## TiWO₅ (titanium tungsten oxide) [Amm2], +1.5% biaxial strain in the (010) plane
LDA results
remark: doubtful: the cell's symmetry or starting geometry may have kept it from a lower structure
density of states within about 0.2 eV of the Fermi level: 0.092 states/eV per atom